formula, space group, theory, "calculated direct gap Eg,dir [eV]"
GaO3Sc, No. 194, LDA (VWN), 2.968